DFT results

crystal  symmetry  system  functional  average Si–O bond length over 2 bonds to the defect Si [angstrom]
monoclinic HfO2  P21/c  Si on Hf's site next to a vacancy of O, charge -1, at a 3-fold site of O, C1 symmetry  HSE06 at r2SCAN's lattice  1.714